| Formula | Space group | Case | Functional | Result |
|---|---|---|---|---|
| ZrPdAl2(010) surface | Cmcm | - | r2SCAN meta-GGA | WF 4.43 eV |
| Sr3Pt2(10-11) surface | R-3 | - | r2SCAN meta-GGA | ΔE_H* (r2SCAN) -0.534 eV; r²SCAN adsorption energy of CO -1.23 eV; r2SCAN adsorption energy of H relative to that of CO 0.70 eV |
| AgTaWO6 | Ima2 | - | r2SCAN+U | compression modulus 116 GPa |
| Na2CdSnSe4 | I-42m | - | r2SCAN+rVV10 | V/N 30.1 Å^3/atom |
| TmOBr | P4/nmm | - | HSE06+D3 | formation energy from the elements -3.21 eV per atom |
| Ba2Ti11O24 | P1 | - | the study of doping limits (r2SCAN, against HSE06's band edges) | n-type doping limit (E_CBM − EF) 0.17 eV; Fermi-level limit for hole doping, measured upward from the top of the valence band 2.52 eV |
| CuSbTe | C2/m | - | r2SCAN+rVV10 | shear modulus 13 GPa; modulus of elasticity in tension 33 GPa |
| spinel ZnIn2O4 | Fd-3m | - | derived from a search for surface states (r2SCAN) | fraction of the bulk semilocal band gap retained at the surface 84 % |
| Ba24FeSn7O40(021) surface | C2 | - | r2SCAN meta-GGA | γ_surf 0.62 J/m2 |
| BaNiGe | Pnma | - | r2SCAN meta-GGA | compression modulus 46 GPa |
| MgCdSeS | Pmn2_1 | - | HSE06 hybrid DFT | V/N 25.7 Å^3/atom |
| Nb48C16As | P1 | spin-restricted | r2SCAN meta-GGA | V/N 15.4 Å^3/atom |